DFT results

According to r2SCAN, CrMnGaC (R3m) has a C-site Vzz of 0.70 ×10²¹ V/m² and a carbon electric field gradient (EFG) asymmetry parameter of 0.00.

According to r2SCAN, SrAgAl (P2_1/c, #14) has a Sr-site Vzz of 2.25 ×10²¹ V/m², a strontium electric field gradient (EFG) asymmetry parameter of 0.88, a magnitude of the Sr quadrupole coupling constant of 16.6 MHz, a highest ν_NQR(Sr) of 2.59 MHz, an Ag-site Vzz of 13.8 ×10²¹ V/m² and a silver electric field gradient (EFG) asymmetry parameter of 0.17.

At the r2SCAN+U level, laihunite (Fe3Si2O8) shows an elastic stiffness C46 of -9.0 GPa.

At the r2SCAN+rVV10 shifted to the HSE06 gap level, TlCeGeS4 (P-1) shows a n∞ of 2.27, a high-frequency relative permittivity of 5.14, an index of refraction at 589 nm of 2.34, a birefringence in the long-wavelength limit of 0.065, an optical birefringence at 589 nm of 0.066 and an Abbe number Vd of 23.

According to r2SCAN, Ti4CuC2 (Cmcm, #63) has a plasma frequency ωp of 2.75 eV, a root-mean-square Fermi velocity of 2.64 ×10⁵ m/s, an interconnect figure of merit ρλ of 18.5 ×10⁻¹⁶ Ω m², a ħω_p,min of 1.90 eV, a Drude plasma energy (maximum over directions) of 3.82 eV and a resistivity × MFP along the best axis of 9.96 ×10⁻¹⁶ Ω m².

At the r2SCAN level, MgAg4 (I4/m, #87) shows an average QTAIM charge of Mg of 1.57 e and an average QTAIM charge of Ag of -0.39 e.

At the r2SCAN+rVV10 level, AgPS3 (P4_2/mnm, #136) shows a m*_DOS (electrons) of 3.4 m₀, an electron effective density of states (Nc) at 300 K of 1.5e+20 cm^-3, an energy separation between the two lowest conduction bands of 0.00 eV, a hole eff. mass of 2.4 m₀, a valence-band density-of-states effective mass of 5.1 m₀ and an effective density of states for holes at T = 300 K of 2.9e+20 cm^-3.

According to r2SCAN, AgHfTeO6 (C2/c, #15) has an incompressibility of 82 GPa.